Simulation summary

PBEsol run on CaRhGa₃ (I4mm), (100) slab, 12.6 Å thin film (remark: doubtful: the cell's symmetry or starting geometry may have kept it from a lower structure) finished: density of states within about 0.2 eV of the Fermi level = 0.572 states/eV per atom